- NiCu3Mo2 (space group P-6m2): r2SCAN density of states within about 0.2 eV of the Fermi level 0.741 states/eV per atom, shear modulus (Hill average) 43.75 GPa, Young's modulus (Hill average) 122.3 GPa, elastic constant C11 275.5 GPa, elastic constant C12 235.4 GPa, elastic constant C13 111.7 GPa
- Hf2N2S (space group Immm): HSE06 computed band gap 3.18 eV